Formula  Case  Method  Remark  Result
α-cristobalite SiO2(101) with 4.9 single silanols per nm²  C atom (in C10H29N4Ta; bonded to N and 3 C) of reacted Ta(NtBu)(NMe2)3 (turned into C10H29N4Ta (with H2 from the slab, on O)), coverage 0.61 per nm²  r2SCAN ΔSCF on r2SCAN+rVV10 geometries  not checked against measurements; other products may be lower  core-level C 1s binding-energy shift (relative to C bonded to N and 3 C in gaseous Ta(NtBu)(NMe2)3) 0.77 eV; initial-state part of the C 1s shift (relative to C bonded to N and 3 C in gaseous Ta(NtBu)(NMe2)3) 1.25 eV; final-state (screening) part of the C 1s shift (relative to C bonded to N and 3 C in gaseous Ta(NtBu)(NMe2)3) -0.48 eV
reaction SrBr<sub>2</sub>(g) + e⁻ → SrBr⁻(g) + Br(g)  -  CCSD(T)//ωB97X-D3(BJ)  not checked against measurements  thermochemical onset at 0 K 2.99 eV
slab model of the tetragonal Hf<sub>0.5</sub>Zr<sub>0.5</sub>O<sub>2</sub> (101) surface (P42/nmc, free-standing, 5 cation layers)  indexing cell: 3.6 × 3.6 × 5.2 Å, cation order: alternating Hf/Zr planes, HF coverage: 1 per 45 Å² cell on each face  r2SCAN+rVV10  not checked against measurements; sensitive to the arrangement of H; the k-mesh can miss a band edge  bulk-based electron affinity of the surface with the higher vacuum level 3.07 eV; depth of the bulk conduction band minimum below vacuum on the lower-vacuum-level side 2.99 eV
reaction CN* → C* + N* on Al/Ni-terminated NiAl(110) precovered with 10.7 O per nm²  0.94 nm² surface supercell  RPBE//rev-vdW-DF2  not checked against measurements; the surface itself rearranges  surface reaction energy ΔE, each adsorbate in its own cell 0.22 eV